Compound & Symmetry & Case & Theory & Remark & Result \\
\hline
an adatom of Co on free-standing monolayer 2H-WSe2 & - & - & r2SCAN+rVV10 & such values missed their lab check & (1+/0) defect level above the top of the valence band 0.75 eV; (1+/0) defect level below the bottom of the conduction band 0.95 eV; absolute (+1/0) transition level (vacuum level = 0) -4.60 eV; (0/1−) defect level above the top of the valence band 1.67 eV; (0/1−) defect level below the bottom of the conduction band 0.04 eV; absolute (0/-1) transition level (vacuum level = 0) -3.68 eV \\
gas-phase reaction SF → S + F & - & - & CCSD(T)//PBE0-D3(BJ) & not checked against measurements & bond dissociation enthalpy, ΔH_298 339.5 kJ mol⁻¹ \\
SiH(CH$_{3}$)$_{2}$* → SiHCH$_{3}$* + CH$_{3}$* on Ni(111) & - & - & r2SCAN+rVV10//rev-vdW-DF2 & the same calculation in rev-vdW-DF2 missed its lab check & activation barrier relative to the adsorbed reactant 0.62 eV \\
wurtzite ZnO & P63mc & Bi on Zn's site, charge +1 & HSE06 (partly with r2SCAN force constants) + T-matrix & not checked against measurements; the defect's scattering is probably a little low; a weak resonance can come from the cell's size & resonance frequency for phonon scattering 1.3 THz \\
bismuth-doped germanium (Fd-3m) with a substitutional dopant concentration of 8.1×10²⁰ cm⁻³ (1.85 at.%) & - & periodic arrangement of neutral dopant atoms, undoped bulk r2SCAN cell dimensions, without spin-orbit coupling, E$_{CBM}$ evaluated at L & TASK on r2SCAN geometries & not checked against measurements & change in VBM energy due to doping, with the host atom cores as reference -0.037 eV; retained spectral weight at the valence band maximum (VBM) 99 %; proportion of the VBM wavefunction residing on Bi 3.0 %; CBM shift upon doping, with host-core alignment -0.102 eV; unfolded spectral weight of the conduction band minimum 95 %; Bi character of the CBM 4.0 % \\
baddeleyite-type HfO$_{2}$ & - & point defect $\mathrm{Sn_{Hf}}$, defect charge -1, electron spin 1/2, point symmetry ~C1 & HSE06 hybrid DFT & this charge is never the stable one & total net spin on hafnium atoms 0.08 electrons; total net spin on oxygen atoms 0.50 electrons; total net spin on tin atoms 0.41 electrons \\
a-In–Ga–Zn–O with cation ratio In:Ga:Zn = 1:2:1 & - & Zn atom (neighbours O at 1.92, 1.95 and 1.99 Å; H at 1.73 Å; nearest metal Zn at 2.98 Å; 1.73 Å from the defect) at an O vacancy holding one H (charge -1; as H on metal; the missing O was bonded to 1 In, 2 Ga and 1 Zn; nearest metals Zn at 1.8 Å, In at 2.2 Å, Ga at 2.4 Å, Ga at 3.1 Å and Zn at 3.4 Å) & r2SCAN meta-GGA & not checked against measurements; a learned potential made the glass; it may ionize in a larger cell; metals trap two of the electrons, and in HSE06 such forms are almost never as stable as charge +1; without the cell's charged background, about 0.2 eV higher per unit of positive charge; with the core hole its sign may differ & initial-state Zn 1s core-level shift (CLS) from the mean Zn binding energy in the defect-free film 0.30 eV; initial-state Zn 1s core-level shift (CLS) from the same atom's binding energy in the pristine structure 0.72 eV \\
wurtzite GaN & P63mc & vacancy of Ga next to a vacancy of N, net spin 1 μB at charge +3 and 2 μB at charge +2 & r2SCAN meta-GGA & the spin is unsure; may be a broken-symmetry spin state; one charge would lose its carrier to a band; such barriers missed their lab check, and real ones can be far lower & classical barrier for hole capture at charge state +2 (configuration-coordinate diagram) 0.49 eV; E$_{b}$ (Marcus), hole capture, q = +2 0.49 eV \\